PBE+D3(BJ) run on CsO [Fm3̄m], pressure: 1 GPa (remark: doubtful: it includes the strain energy of another functional's geometry) finished: relative enthalpy ΔH vs. the Immm polymorph = 516.9 meV per atom